## CsRbIn2Te4 in C2, P substituting for Te (site 2 of 2), 1 in 16
PBE results
net spin moment of the cell: 1 μB
largest spin moment on one atom: 0.740 μB

## ZnO, Vac_Zn× defect, 36-atom host supercell
PW91 results
net spin moment of the cell: 1.932 μB
largest spin moment on one atom: 0.285 μB

## diamond cubic Si in Fd-3m, neutral Si vacancy, 32-atom cell
WC results
remark: doubtful: the moment doesn't fit the electron count, so bands are partly filled on this k-mesh
net spin moment of the cell: 0.664 μB
largest spin moment on one atom: 0.038 μB

## AlYO₃ in #155, Hf_Y defect, 1 out of 8
PBEsol results
net spin moment of the cell: 0.998 μB
largest spin moment on one atom: 0.394 μB

## ordered In₀.₇₅Ga₀.₂₅N in #156, Vac_N× defect (site 3 of 4), 32-atom host supercell
LAK results
remark: doubtful
net spin moment of the cell: 0.250 μB
largest spin moment on one atom: 0.039 μB

## cubic SrF₂ in #225, Vac_Sr× defect, 24-atom host supercell
LDA results
net spin moment of the cell: 2 μB
largest spin moment on one atom: 0.143 μB

## thenardite (Na₂SO₄) in #70, F_O defect, 1 out of 16
PBEsol results
net spin moment of the cell: 1 μB
largest spin moment on one atom: 0.156 μB

## CaF₂ in #225, O_F defect, 1 out of 32
PBE+D3 results
net spin moment of the cell: 1 μB
largest spin moment on one atom: 0.799 μB